We ran r²SCAN on CuAu-ordered Ga2AsP [P-4m2] (remark: signs depend on the cell's orientation) and found that its piezoelectric strain tensor component d15 is -3.0 pC/N and its piezoelectric strain tensor component d31 is -1.4 pC/N.

When SrLaGaO4 [I4mm] is calculated with r²SCAN (remark: signs depend on the cell's orientation), the piezoelectric strain tensor component d15 is 5.7 pC/N, the piezoelectric strain tensor component d31 is 5.3 pC/N and the piezoelectric strain tensor component d33 is -11.5 pC/N.